Compound, Symmetry, Case, Theory, Remark, Result
amorphous Ga-Zn-O with Ga:Zn = 1:1, -, "O atom (bonded to 3 Zn at 1.90 to 1.95 Å), defect-free, melt-quenched sample 5", LAK on r2SCAN geometries, such values missed their lab check; a learned potential made the glass, quadrupole coupling C_Q of ¹⁷O 2.48 MHz
Ni2Si, "Pnma, no. 62", "Mo impurity, element-rich limits at μi = μi(pure element) or where a vacancy formation energy reaches zero, other compounds neglected", PBEsol on r2SCAN geometries, not checked against measurements; this route is in doubt, "equilibrium activation energy of diffusion as an interstitial, from its most stable site (Ni-rich) 4.87 eV; equilibrium activation energy of diffusion as an interstitial, from its most stable site (Si-rich) 5.80 eV"
the third transition state in the aqueous cleavage of the Si-Ge bond of SiH2(OH)-GeH3 (a cluster model of SiGe) by NH2O⁻, -, "3 further explicit waters, etchant at 1 mol/L, associative path; at this point: H transfer", ωB97M-V/SMD//B3LYP-D4, -, intrinsic atomic orbital charge on the central Si 1.34 e; intrinsic atomic orbital charge on the leaving Ge -0.10 e
unsupported (010) nanosheet comprising 6 cationic layers of orthorhombic Pca21-HfO2, -, "polar axis c, 2×1 cell, bare, doped with 1 Si for Hf per 53 Å² cell, dopants in the second cation layer at the face with the higher vacuum level before doping", one-shot HSE06 on r2SCAN+rVV10 orbitals and geometries, the same calculation in r2SCAN+rVV10 missed its lab check, segregation energy from the film's middle (negative if favorable) -0.350 eV per Si
Pt(CH3)2(CO)2(a) → Pt(CH3)(CO)2(a) + CH3(a) on the platinum (111) surface, -, -, harmonic transition-state theory on r2SCAN+rVV10//rev-vdW-DF2, the same calculation in rev-vdW-DF2 missed its lab check on barriers; a ligand is bound by another atom than usual, "log10 of the backward rate constant in s⁻¹ (300 °C, per site at unit coverages) 3.2"
polar orthorhombic (space group No. 29) HfO2 co-substituted with Y (12.5% of cation sites) and Ge (6.25% of cation sites) plus compensating O-site vacancies (3.12% of O sites), -, "at zero stress, single quasirandom Hf26Y4Ge2O62 supercell without domain walls, tensor axes: 1 long axis, 3 along P (P = 0 in fluorite)", HSE06, not checked against measurements; functionals disagree widely, "piezoelectric constant d33 -1.5 pm/V; piezoelectric constant d33,f of a clamped film (along c) -2.57 pm/V"
amorphous In-Ga-O with In:Ga = 1:5, -, "O atom (bonded to 1 In and 2 Ga; to 2 In and 2 Ga without the defect; 2.25 Å from the defect) at an O vacancy (charge +2; the missing O was bonded to 4 Ga; nearest metals Ga at 2.2 Å, Ga at 2.3 Å, Ga at 3.1 Å, Ga at 3.1 Å and Ga at 3.1 Å)", r2SCAN, "not checked against measurements; a learned potential made the glass; includes a lasting rearrangement of the glass; without the cell's charged background, about 0.2 eV higher per unit of positive charge; with the core hole its sign may differ", initial-state O 1s binding-energy shift (relative to its element's mean in the defect-free film) 0.50 eV; initial-state O 1s binding-energy shift (relative to the same atom without the defect) 0.29 eV
"TiCl4* + H* → TiCl3* + HCl* on Al3Ti(110) (Al termination, precovered with 17.1 H per nm²)", -, 1.4 nm² surface supercell, optB88-vdW//rev-vdW-DF2, "the same calculation in rev-vdW-DF2 missed its lab check on clean surfaces' barriers; the barrier may be far too high, as the path may not begin at the reactant's lowest pose; the surface itself rearranges; the layer rearranges into a higher form than its reference, and a lower one may exist; the search may have missed a lower arrangement of the layer; it binds differently on the clean surface", "energy of the transition state less that on the clean surface, both relative to the gas 1.55 eV"
H2O* → OH* + H* on EtCp-precovered Rh(211) (1.7 EtCp/nm²), -, 1.78 nm² surface supercell, harmonic transition-state theory on r2SCAN+rVV10//rev-vdW-DF2, the same calculation in rev-vdW-DF2 missed its lab check on clean surfaces' barriers; the slab's lower magnetic state isn't used, "log10 of the forward rate constant in s⁻¹ (200 °C) 6.9; log10 of the forward rate constant in s⁻¹ (300 °C) 7.9; log10 of the forward rate constant in s⁻¹ (400 °C) 8.6; log10 of the backward rate constant in s⁻¹ (300 °C, per site at unit coverages) 2.8"
polar orthorhombic (Pca21) ZrO2 with Sn on 6.25% of the cation sites, -, "clamped to the polar phase's (001) plane at -2% biaxial strain, in its own lowest orientation, one quasi-random Zr30Sn2O64 cell", r2SCAN+rVV10, -, volume per cation site 33.91 Å³; mean in-plane stress (positive if tensile) -0.4 GPa
hydroxylated m-ZrO2(-111) at a bridging OH coverage of 4.5 nm⁻², -, "surface O atom (bonded to H and Zr, and to C of the adsorbate; 0.8 Å above the adsorbate-free surface's top heavy atom) beside intact adsorbed butanal, coverage = 0.75/nm2", r2SCAN ΔSCF on r2SCAN+rVV10 geometries, "its lab check passed, but had no case like this; a bond of the surface opens", "core-level O 1s binding energy (from the vacuum level of the adsorbate-free surface, calibrated to one measured line) 537.62 eV; core-level O 1s binding-energy shift (relative to the substrate's own line) 2.96 eV; initial-state part of the O 1s shift (relative to the substrate's own line) 1.70 eV; final-state (screening) part of the O 1s shift (relative to the substrate's own line) 1.26 eV"
"GaAs(110) slab, initially bare, with Br surface coverage of 4.4 atoms per square nanometre", -, surface unit cell of 1.35 nm², rev-vdW-DF2//r2SCAN+rVV10, "a rebuilt layer, which a real surface needn't reach; r2SCAN+rVV10 missed its lab check on level shifts", shift of the vacuum level from the unmodified surface (against the potential deep in the slab) 0.75 eV
"Tl-substituted 3C-SiC (F-43m, 1.56% of the Si sublattice, dopant concentration 7.6×10²⁰ cm⁻³)", -, "non-SOC calculation, ordered array of neutral impurities, host at its undoped r2SCAN lattice constants", TASK on r2SCAN geometries, not checked against measurements; its carriers are neither clearly free nor bound, magnetic moment per dopant 0.97 μB; magnetic moment on Tl 0.07 μB; magnetic moment on Tl's neighbors 0.28 μB
c-Si, -, "substitutional tin neighboring interstitial copper, charge 0, spin 1/2, about C2v symmetry, nucleus: Si with 3 Si at 2.34 to 2.37 Å, 1 Cu at 2.44 Å and 1 Sn at 2.59 Å, 2.44 Å from the atom with the most spin, mean of 2 alike", HSE06, probably depends on the cell's size; the isotropic part lacks core polarization, principal ²⁹Si hyperfine value (smallest in size) -27.9 MHz; principal ²⁹Si hyperfine value (middle in size) -28.9 MHz; principal ²⁹Si hyperfine value (largest in size) -28.9 MHz
Zn(C2H5)2 on Cp-precovered Mo(110) (2.3 Cp/nm²), -, 1.75 nm² surface supercell, optB88-vdW//rev-vdW-DF2, the same calculation in rev-vdW-DF2 missed its lab check on clean surfaces; an adsorbed state may be short-lived; it may split as it lands; the clean surface's cell may differ in width, change in adsorption energy from the clean surface (positive if weaker) 0.10 eV
isolated Ni atom dissolved in compacted a-SiO2, -, EF − E_VBM = Eg/2, r2SCAN, not checked against measurements; the glass is a bond-switching model, most stable charge state 1 e
Hf substituting for one Ti atom 0.6 Å beneath the Si/Ti-terminated (131) surface of C54 TiSi2, -, axis convention a < b < c, BEEF-vdW on rescaled rev-vdW-DF2 geometries, the same calculation in rev-vdW-DF2 missed its lab check on pure metals, "substitution energy (Hf taken from solid Hf, Ti returned to solid Ti) 0.33 eV; segregation energy (from the like site 4.6 Å deep, negative if this site is favored) -0.05 eV"
gaseous InMe, -, name: methylindium, binary-encounter-Bethe (BEB) theory on Hartree-Fock orbitals with an ωB97M-V threshold, this method missed its lab check, peak total electron-impact ionization cross section 7.89 Å²
V_As–F complex near the interface of Al2O3 with In-terminated InAs(001), -, "interface 1 (cation-terminated upper (001) face of InAs under Al2O3), 2.0 Å into InAs", HISS, one site in one model; shallow levels aren't counted; includes a wider rearrangement of the stack; its depth differs with its charge, stable charge across the gap of InAs 2 e
wurtzite GaN, P63mc, "Fe on Ga's site next to Ge on Ga's site, charge 0, spin 2, about C1 symmetry, nucleus: Ga with 4 N at 1.94 to 1.95 Å, 3.22 Å from the atom with the most spin", r2SCAN on HSE06 geometries, "the sign means little, as η is near 1", quadrupole coupling eQVzz/h of ⁶⁹Ga -5.27 MHz
Ge4Se3S, P-1, "interstitial N, an ordered alloy", r2SCAN+rVV10, -, Bader charge of the N atom (defect charge -1) -1.59 e; Bader charge of the N atom (defect charge -3) -1.60 e
Si-site vacancy close to the SiO2/Si0.75Ge0.25(001) interface with relaxed Si0.75Ge0.25, -, "7.9 Å from interface 1 on the Si0.75Ge0.25 side, at a site with 1 Ge and 3 Si nearest neighbours", HSE06, one site in one model; this method missed its lab check, isotropic Si-29 hyperfine coupling of the atom with the most spin (charge state +1) -328.9 MHz
ordered Ga0.25Al0.75P, "P-43m, no. 215", "antimony replacing aluminum, alloy with ordered site occupancies", HSE06, -, zero phonon line (hole capture at charge +1) 1.28 eV; relaxation energy (hole capture at charge +1) 0.28 eV; mean phonon energy (hole capture at charge +1) 39 meV; lower bound on the Huang Rhys factor (hole capture at charge +1) 7.2; classical barrier to nonradiative capture (hole capture at charge +1) 0.88 eV; emission peak if radiative (hole capture at charge +1) 1.00 eV
α-Al2O3, R-3c, "C on O's site next to Y on Al's site, charge +3, spin 1/2, about C1 symmetry, nucleus: C with 2 O at 1.40 to 1.41 Å, 2 Al at 2.19 to 2.27 Å and 1 Y at 2.31 Å, part of the defect and with the most spin", r2SCAN on HSE06 geometries, in a test radical the isotropic part was over 25% off the all-electron value, isotropic ¹³C hyperfine coupling a 172 MHz; axial ¹³C hyperfine coupling b (A∥ = a + 2b) 74.4 MHz
amorphous In-Zn-O with In:Zn = 1:5, -, "O atom (neighbours Zn at 1.93 Å (which has 3 O), Zn at 2.01 Å (5 O), In at 2.03 Å (4 O); 2.36 Å from the defect) at an O vacancy with one H 3.3 Å away (charge 0; as H on metal; the missing O was bonded to 4 Zn; the metals nearest to the vacant site are In at 1.8 Å, Zn at 2.0 Å, Zn at 2.1 Å, In at 2.5 Å and Zn at 3.4 Å)", HSE06 on r2SCAN geometries, a learned potential made the glass; it may ionize in a larger cell; this form is never the stable one in HSE06, net s spin on the atom (in its PAW sphere) 0.002 electrons; net p spin on the atom (in its PAW sphere) 0.077 electrons
fourth intermediate in the aqueous cleavage of the Si-H bond of SiF3-H by HF2⁻ with NH4⁺, -, "3 further explicit waters, etchant at 1 mol/L, its parts already together, associative path; at this point: adduct", ωB97M-V/SMD//B3LYP-D4, -, Si-H Wiberg bond order (bond to the leaving group) 0.78; intrinsic atomic orbital charge on the central Si 1.75 e; intrinsic atomic orbital charge on the leaving H -0.32 e
H_i in a-In-Ge-O (In:Ge = 5:1), -, -, r2SCAN, "a learned potential made the glass; not checked against measurements; some of its traps are shallow in r2SCAN, and may ionise in a larger cell", standard deviation over sites of the energy as a hydroxyl beside two trapped electrons less that as a hydride (charge -1) 0.41 eV
monoclinic HfO2, P21/c, "N on O's site next to N on O's site, on the O site with 4 Hf neighbours at a mean 2.20 Å and the O site with 4 Hf neighbours at a mean 2.20 Å, net spin 0 μB at charge 0 and 1 μB at charge -1, in a metastable form at charge 0", r2SCAN, one charge is never the lowest (negative U); this method missed its lab check, transition level above valence band (0/-1) 1.76 eV; transition level below conduction band (0/-1) 2.83 eV
SiH3 adsorbed on Si-terminated tetragonal WSi2(112) precovered with 12.9 O per nm², -, 1.24 nm² cell, optB88-vdW//rev-vdW-DF2, the same calculation in rev-vdW-DF2 missed its lab check on clean surfaces; the surface itself rearranges; an adsorbed state may be short-lived; may include a further rebuilding of the surface, change in adsorption energy from the clean surface (positive if weaker) 0.50 eV
a-In–Ga–Zn–O with cation ratio In:Ga:Zn = 10:1:1, -, "O atom (bonded to 3 In and 1 Ga; 3.94 Å from the defect) at interstitial H (charge +1; as a hydroxyl; nearest metals Zn at 2.5 Å, In at 2.8 Å, In at 2.9 Å, In at 2.9 Å and In at 3.0 Å)", LAK on r2SCAN geometries, "such values missed their lab check; a learned potential made the glass; the sign means little, as η is near 1", quadrupole coupling C_Q of ¹⁷O -2.09 MHz
B4 ZnO, -, "manganese replacing zinc, neutral defect with 5 unpaired electrons, concentration 1 × 10²⁰ cm⁻³", r2SCAN + T-matrix and Boltzmann transport, this method missed its lab check; leaves out scattering by the defect's spin or reorientation, mean phonon-defect scattering rate (1.5 THz) 0.39 ns⁻¹; mean phonon-defect scattering rate (2 THz) 1.3 ns⁻¹; mean phonon-defect scattering rate (3 THz) 11 ns⁻¹; mean phonon-defect scattering rate (4 THz) 7.5 ns⁻¹
ZrSiO4, I41/amd, "P on Si's site next to a vacancy of Zr, charge 0, spin 1/2, about C1 symmetry, nucleus: Zr with 8 O at 1.97 to 2.38 Å, 2.38 Å from the atom with the most spin", r2SCAN on HSE06 geometries, this charge is never the stable one, quadrupole coupling eQVzz/h of ⁹¹Zr -47.5 MHz; net spin on the atom (in its Voronoi cell) -0.010 electrons